Computed values

Within PET-OMAD-S+D3(BJ) (machine-learned potential), GaAl4P5 (space group I-4) (+0.8% biaxial strain in the (001) plane) is found to have an E_strained − E_unstrained of 0.902 meV per atom and a mean in-plane stress (negative in compression) of 0.919 GPa.

InAl2BN4 (space group P-42m, tetragonal) (under biaxial strain of +3% in the (001) plane) was studied in PBEsol+D3(BJ), where its E_strained − E_unstrained equals 16.87 meV per atom and its mean in-plane stress (negative in compression) equals 8.491 GPa.